Calculated properties

transition-state theory with Eckart tunneling on r2SCAN-D4//ωB97X-D3(BJ) run on the gas-phase silylation Pt(MeCp)(CH3)3 + SiHCl3 → Pt(SiCl3)(MeCp)(CH3)2 + CH4 (remark: not checked against measurements; part of the path wasn't followed, so the barrier may be higher) finished: log₁₀[k∞(100 °C)/(cm³ molec⁻¹ s⁻¹)] = -29.8, log₁₀[k∞(200 °C)/(cm³ molec⁻¹ s⁻¹)] = -26.8, log₁₀[k∞(300 °C)/(cm³ molec⁻¹ s⁻¹)] = -24.8, log₁₀[k∞(400 °C)/(cm³ molec⁻¹ s⁻¹)] = -23.3
transition-state theory with Eckart tunneling on r2SCAN-D4//ωB97X-D3(BJ) run on gas-phase oxidative addition Cu(hfac) + CH3CH2I → Cu(C2H5)(hfac)I, hfac: hexafluoroacetylacetonate (remark: the same calculation in ωB97M-V missed its lab check on rates; overstated, as the saddle lies below the reactants; may be far slower at low pressure; backside and radical paths weren't searched) finished: log₁₀[k∞(100 °C)/(cm³ molec⁻¹ s⁻¹)] = -9.7, log₁₀[k∞(200 °C)/(cm³ molec⁻¹ s⁻¹)] = -9.6, log₁₀[k∞(300 °C)/(cm³ molec⁻¹ s⁻¹)] = -9.6, log₁₀[k∞(400 °C)/(cm³ molec⁻¹ s⁻¹)] = -9.5
transition-state theory with Eckart tunneling on r2SCAN-D4//ωB97X-D3(BJ) run on the gas-phase ligand exchange Rh(EtCp)(chd) + Al(CH3)3 → Rh(CH3)(chd) + Al(EtCp)(CH3)2, chd: 1,3-cyclohexadiene (remark: not checked against measurements; in ωB97M-V at 300 °C it's limited by the products' separation, so only an upper bound) finished: log₁₀[k∞(100 °C)/(cm³ molec⁻¹ s⁻¹)] = -33.6, log₁₀[k∞(200 °C)/(cm³ molec⁻¹ s⁻¹)] = -28.1, log₁₀[k∞(300 °C)/(cm³ molec⁻¹ s⁻¹)] = -24.6, log₁₀[k∞(400 °C)/(cm³ molec⁻¹ s⁻¹)] = -22.0
transition-state theory with Eckart tunneling on ωB97M-V//ωB97X-D3(BJ) run on gas-phase conversion of MoF5 to Mo(SiHCl2)F4 via silylation by SiH2Cl2 with release of HF (remark: not checked against measurements) finished: log₁₀[k∞(100 °C)/(cm³ molec⁻¹ s⁻¹)] = -36.2, log₁₀[k∞(200 °C)/(cm³ molec⁻¹ s⁻¹)] = -31.7, log₁₀[k∞(300 °C)/(cm³ molec⁻¹ s⁻¹)] = -28.7, log₁₀[k∞(400 °C)/(cm³ molec⁻¹ s⁻¹)] = -26.6
transition-state theory with Eckart tunneling on r2SCAN-D4//ωB97X-D3(BJ) run on the gas-phase oxidative addition Pt(CH3)2(CO) + SiH2Cl2 → Pt(SiH2Cl)(CH3)2Cl(CO) (remark: the same calculation in ωB97M-V missed its lab check on rates; overstated, as the saddle lies below the reactants; may be far slower at low pressure) finished: log₁₀[k∞(100 °C)/(cm³ molec⁻¹ s⁻¹)] = -12.8, log₁₀[k∞(200 °C)/(cm³ molec⁻¹ s⁻¹)] = -13.4, log₁₀[k∞(300 °C)/(cm³ molec⁻¹ s⁻¹)] = -13.8, log₁₀[k∞(400 °C)/(cm³ molec⁻¹ s⁻¹)] = -14.0
transition-state theory with Eckart tunneling on CCSD(T)//ωB97X-D3(BJ) run on gas-phase conversion of SnCl2 to Sn(SiHCl2)Cl via silylation by SiH2Cl2 with release of HCl (remark: not checked against measurements; its basis overbinds saddles with such heavy atoms, so the barrier is probably too low) finished: log₁₀[k∞(100 °C)/(cm³ molec⁻¹ s⁻¹)] = -34.1, log₁₀[k∞(200 °C)/(cm³ molec⁻¹ s⁻¹)] = -30.0, log₁₀[k∞(300 °C)/(cm³ molec⁻¹ s⁻¹)] = -27.2, log₁₀[k∞(400 °C)/(cm³ molec⁻¹ s⁻¹)] = -25.3
transition-state theory with Eckart tunneling on PW6B95-D3(BJ)//ωB97X-D3(BJ) run on protolytic elimination of HBr from SiBr2(NH2)2 + NH3 to form SiBr(NH2)3 in the gas phase (remark: the same calculation in ωB97M-V missed its lab check on rates; a lower saddle may exist) finished: log₁₀[k∞(100 °C)/(cm³ molec⁻¹ s⁻¹)] = -14.6, log₁₀[k∞(200 °C)/(cm³ molec⁻¹ s⁻¹)] = -14.5, log₁₀[k∞(300 °C)/(cm³ molec⁻¹ s⁻¹)] = -14.4, log₁₀[k∞(400 °C)/(cm³ molec⁻¹ s⁻¹)] = -14.3
transition-state theory with Eckart tunneling on r2SCAN-D4//ωB97X-D3(BJ) run on gas-phase oxidative addition Pt(acac)2 + N2H4 → Pt(acac)2(NH2)2, acac: acetylacetonate (remark: the same calculation in ωB97M-V missed its lab check on rates; spin-contaminated; may be far slower at low pressure) finished: log₁₀[k∞(100 °C)/(cm³ molec⁻¹ s⁻¹)] = -41.6, log₁₀[k∞(200 °C)/(cm³ molec⁻¹ s⁻¹)] = -35.7, log₁₀[k∞(300 °C)/(cm³ molec⁻¹ s⁻¹)] = -31.7, log₁₀[k∞(400 °C)/(cm³ molec⁻¹ s⁻¹)] = -29.0